Computed values

TiGeO4 (P-4m2, tetragonal); SCAN; calculated bandgap energy: 2.6 eV
Cu2ZnPbSe4 (I-42m, tetragonal); vdW-DF-cx; calculated bandgap energy: 0.0 eV